Computed values

A sheet of 3R-MoSe2 (number of layers: 2) was studied in DFT (LDA), where its harmonic mean of the directional hole effective masses equals 1.320 m_0.
Within DFT (PBEsol), a neutral Li interstitial in TiO2-II (Pbcn) (24-atom cell, O-rich) is found to have an E_f of -0.98 eV.
Within hybrid DFT (HSE06), a (001) film of LaBi (approximately 10 Å thick, with Ga on the outermost La sites) is found to have a calculated band-gap energy of 0.00 eV.
HfTiSi2 (Pmc21) was studied in DFT (PBE), where its mean density of states in a window of roughly ±0.2 eV centred on EF equals 0.286 states/eV per atom.